Calculated properties

strontium lead cerium oxide Sr4PbCeO8 [P2/m] by r2SCAN+SOC → magnitude of the valence-band spin splitting 0.00 meV, valence-band spin-splitting strength αv 0.00 eV Å, conduction-band spin splitting Δc 0.00 meV, conduction-band spin-splitting constant α 0.00 eV Å
calcium tin selenide CaSn4Se5 [Immm] by r2SCAN+SOC → magnitude of the valence-band spin splitting 0.00 meV, valence-band spin-splitting strength αv 0.00 eV Å, conduction-band spin splitting Δc 0.00 meV, conduction-band spin-splitting constant α 0.00 eV Å
C4H6CdClN2O4P [P-1] by r2SCAN+SOC → magnitude of the valence-band spin splitting 0.00 meV, valence-band spin-splitting strength αv 0.00 eV Å, conduction-band spin splitting Δc 0.00 meV, conduction-band spin-splitting constant α 0.00 eV Å
strontium yttrium scandium telluride SrYScTe4 [P2/m] by r2SCAN+SOC → magnitude of the valence-band spin splitting 0.00 meV, valence-band spin-splitting strength αv 0.00 eV Å, conduction-band spin splitting Δc 0.00 meV, conduction-band spin-splitting constant α 0.00 eV Å
Li2CdSiS4 [I-4] by r2SCAN+SOC → magnitude of the valence-band spin splitting 0.00 meV, valence-band spin-splitting strength αv 0.14 eV Å, conduction-band spin splitting Δc 0.00 meV
NaYGe2Br8 [P-1] by r2SCAN+SOC → magnitude of the valence-band spin splitting 0.00 meV, valence-band spin-splitting strength αv 0.00 eV Å, conduction-band spin splitting Δc 0.00 meV, conduction-band spin-splitting constant α 0.00 eV Å
cubic perovskite caesium germanium bromide by r2SCAN+SOC → magnitude of the valence-band spin splitting 0.00 meV, valence-band spin-splitting strength αv 0.00 eV Å, conduction-band split-off energy 0.21 eV, conduction-band spin splitting Δc 0.00 meV, conduction-band spin-splitting constant α 0.00 eV Å
C20H42S2 [P-1] by r2SCAN+SOC → magnitude of the valence-band spin splitting 0.00 meV, valence-band spin-splitting strength αv 0.00 eV Å, conduction-band spin splitting Δc 0.00 meV, conduction-band spin-splitting constant α 0.00 eV Å
C19H14N4OS [P-1] by r2SCAN+SOC → magnitude of the valence-band spin splitting 0.00 meV, valence-band spin-splitting strength αv 0.00 eV Å, conduction-band spin splitting Δc 0.00 meV, conduction-band spin-splitting constant α 0.00 eV Å
Sr3GeN3 [R-3] by r2SCAN+SOC → magnitude of the valence-band spin splitting 0.00 meV, valence-band spin-splitting strength αv 0.00 eV Å, conduction-band spin splitting Δc 0.00 meV, conduction-band spin-splitting constant α 0.00 eV Å
rubidium beryllium fluoride RbBeF3 [P212121] by r2SCAN+SOC → magnitude of the valence-band spin splitting 5 meV, conduction-band spin splitting Δc 0.00 meV
sodium vanadium oxide Na5VO5 [Pbcm] by r2SCAN+SOC → magnitude of the valence-band spin splitting 0.00 meV, valence-band spin-splitting strength αv 0.00 eV Å, conduction-band spin splitting Δc 0.00 meV, conduction-band spin-splitting constant α 0.00 eV Å